{"formula": "Ba5RhAu2 intermetallic", "sg": "Pbam", "case": "neutral Au-site vacancy, 32 atoms per supercell", "xc": "r²SCAN", "density of states within about 0.4 eV of the Fermi level [states/eV per atom]": 0.702}
{"formula": "Zr3AlC2 MAX phase", "sg": "P63/mmc", "case": "Ga-for-Al substitution, sublattice concentration 1/6", "xc": "GGA-PBEsol", "density of states within about 0.4 eV of the Fermi level [states/eV per atom]": 0.324}
{"formula": "TaSe2 (tantalum selenide)", "sg": "P-6m2", "case": "O-for-Se substitution (site 3 of 4), doped with 12.5% oxygen", "xc": "OFR2", "density of states within about 0.4 eV of the Fermi level [states/eV per atom]": 0.648}
{"formula": "CaRuPb2O6 (calcium ruthenium lead oxide)", "sg": "P21/c", "case": "neutral Pb-site vacancy, 40 atoms per supercell", "xc": "GGA-PBEsol", "density of states within about 0.4 eV of the Fermi level [states/eV per atom]": 0.366, "spin polarisation near the Fermi level [%]": 23.87, "net spin moment of the cell [μB]": 5.364, "largest spin moment on one atom [μB]": 0.838}
{"formula": "YB2C", "sg": "Pbam", "xc": "GGA-PBEsol", "density of states within about 0.4 eV of the Fermi level [states/eV per atom]": 0.205, "shear modulus (Hill average) [GPa]": 148.8, "Young's modulus (Hill average) [GPa]": 353.2, "Poisson's ratio (Hill average)": 0.187, "longitudinal speed of sound in a polycrystal [km/s]": 8.930, "transverse speed of sound in a polycrystal [km/s]": 5.543}
{"formula": "Nb3Mo3Si2 (niobium molybdenum silicide)", "sg": "R32", "xc": "r²SCAN", "density of states within about 0.4 eV of the Fermi level [states/eV per atom]": 0.414}
{"formula": "Hf2NiGeSi", "sg": "C2/m", "xc": "AM05", "density of states within about 0.4 eV of the Fermi level [states/eV per atom]": 0.488}
{"formula": "Ta2NbNi3Al6", "sg": "Cm", "case": "neutral Nb-on-Al antisite (site 3 of 6), 36-atom cell", "xc": "GGA-PBEsol", "density of states within about 0.4 eV of the Fermi level [states/eV per atom]": 0.661}
{"formula": "K2NbRuO6 (potassium niobium ruthenium oxide)", "sg": "Fm-3m", "case": "neutral H interstitial, 40 atoms per supercell", "xc": "mBEEF", "density of states within about 0.4 eV of the Fermi level [states/eV per atom]": 0.479}
{"formula": "Sr2LaRh intermetallic", "sg": "Cm", "case": "neutral interstitial La, 36 atoms per supercell", "xc": "r²SCAN", "density of states within about 0.4 eV of the Fermi level [states/eV per atom]": 0.838}
{"formula": "Sc6SnSe5 (scandium tin selenide)", "sg": "C2/m", "case": "neutral Sn antisite on the Se site (site 1 of 3), 36 atoms per supercell", "xc": "GGA-PBEsol", "density of states within about 0.4 eV of the Fermi level [states/eV per atom]": 0.463}
{"formula": "Ti2WAl intermetallic", "sg": "P4/mmm", "case": "Ni-for-Al substitution, sublattice concentration 1/8", "xc": "HSE", "density of states within about 0.4 eV of the Fermi level [states/eV per atom]": 0.499}
{"formula": "Ti2CrMoC4 (titanium chromium molybdenum carbide)", "sg": "P-1", "case": "neutral Ti antisite on the Cr site, 32 atoms per supercell", "xc": "HSE", "density of states within about 0.4 eV of the Fermi level [states/eV per atom]": 0.192, "spin polarisation near the Fermi level [%]": -11.49, "net spin moment of the cell [μB]": 2.332, "largest spin moment on one atom [μB]": 2.378}
{"formula": "tetragonal YSi2", "case": "Nb-for-Si substitution, sublattice concentration 1/20", "xc": "GGA-PBEsol", "density of states within about 0.4 eV of the Fermi level [states/eV per atom]": 0.469}
{"formula": "Ta4Mo3Ir intermetallic", "sg": "Pmmm", "case": "neutral Mo-site vacancy (8-fold site), 32 atoms per supercell", "xc": "r2SCAN+SOC", "density of states within about 0.4 eV of the Fermi level [states/eV per atom]": 0.577}
{"formula": "TaW5Mo2", "sg": "Pbam", "case": "neutral W-on-Ta antisite, 32-atom cell", "xc": "r²SCAN", "density of states within about 0.4 eV of the Fermi level [states/eV per atom]": 0.430}
{"formula": "TiHf2C2N", "sg": "P3m1", "xc": "HSE", "density of states within about 0.4 eV of the Fermi level [states/eV per atom]": 0.158}
{"formula": "Sc3FeSi3 (scandium iron silicide)", "sg": "C2/m", "case": "Ti-for-Sc substitution (10-fold site), sublattice concentration 1/18", "xc": "r2SCAN+SOC", "density of states within about 0.4 eV of the Fermi level [states/eV per atom]": 0.587}
{"formula": "CaAu2In intermetallic", "sg": "Fm-3m", "case": "Hg-for-Au substitution, sublattice concentration 1/16", "xc": "GGA-PBEsol", "density of states within about 0.4 eV of the Fermi level [states/eV per atom]": 0.368}
{"formula": "Sr3LaTaAl3O12", "sg": "Amm2", "xc": "GGA-PBEsol", "density of states within about 0.4 eV of the Fermi level [states/eV per atom]": 0.436}
{"formula": "Mn5Si3-type Y5Si3", "case": "Ag-for-Y substitution (8-fold site), sublattice concentration 1/30", "xc": "r²SCAN", "density of states within about 0.4 eV of the Fermi level [states/eV per atom]": 0.550}
{"formula": "Ba2SrIn", "sg": "P4mm", "xc": "GGA-PBEsol", "density of states within about 0.4 eV of the Fermi level [states/eV per atom]": 1.185}
{"formula": "AlB2 (aluminum boride)", "sg": "P6/mmm", "xc": "PBEsol+D3(BJ)", "density of states within about 0.4 eV of the Fermi level [states/eV per atom]": 0.110}
{"formula": "NiCu7Zn4 intermetallic", "sg": "P-1", "xc": "HSE", "density of states within about 0.4 eV of the Fermi level [states/eV per atom]": 0.243}